Computed values

Crystal	Case	Theory	Remark	Result
H-terminated Si0.5Ge0.5(100)-(2×1) surface with one H per dimer atom	etch step H2O2(g) → H2O (near the surface, with no covalent bond to it) + O (on the site's own Si and its neighbour Ge), with the surface's Si-Ge (the named bond) parted (the first reaction of H2O2 near the Si-Ge dimer bond of (*Ge)(*GeH)(*Si)SiH), initial bond lengths at one Si site: Si–H 1.49 Å, Si–Si 2.36 Å, Si–Ge 2.40 and 2.45 Å, cell area 1.22 nm²	RPBE//r2SCAN+rVV10	not checked against measurements; one random arrangement of the alloy	initial-state adsorption energy E_ads (negative values indicate binding) 0.09 eV; ΔE from the separated reactants to the product -3.95 eV
Si(100)-(2×1) surface with every surface dimer terminated by one H per atom	etch step (*Ge)(*Si)(*SiH)SiH + HCl(g) → (*Ge)(*SiH)SiHCl + *SiH (HCl breaking the Si-Si back bond; Ge in place of one of the site's Si neighbours), lateral cell area of 1.18 nm²	rev-vdW-DF2//r2SCAN+rVV10	not checked against measurements	initial-state adsorption energy E_ads (negative values indicate binding) -0.17 eV
amorphous SiO2 with a surface F coverage of 4.1 nm⁻²	etch step (*O)SiF3 + CF4(g) → *OCF3 + SiF4(g) (CF4 breaking the last Si-O back bond; once the site has reacted with 1 HF), Si site, reactant r(Si-F) = 1.56, 1.57, 1.57 Å and r(Si-O) = 1.61 Å, rupture of the 1.61 Å bond, A_cell = 1.45 nm²	HSE06-D3(BJ)//r2SCAN+rVV10 with a ωB97M-V cluster correction	not checked against measurements; one patch of a glass that a learned potential made; one site of one small amorphous model; the surface is metastable, as it has a lower form	binding energy of the reactant to the surface (negative if bound) -0.13 eV; net energy change from isolated reactants to isolated products 0.09 eV; adsorbed product complex energy with respect to the isolated reactants -0.21 eV; desorption energy of the gas-phase product 0.31 eV